PBEsol gives a single Ni atom adsorbed on a two-monolayer pseudomorphic Ni film on Cu(100) (remark: the same calculation in r2SCAN+rVV10 missed its lab check on metal adatoms; the added element's arrangement is assumed) an adatom adsorption energy E_ads (gas-phase atom as zero, negative if bound) of -4.680 eV.
r²SCAN+rVV10 gives a single Ta adatom on Ru(0001) (remark: this method missed its lab check on metal adatoms) an adatom adsorption energy E_ads (gas-phase atom as zero, negative if bound) of -8.049 eV.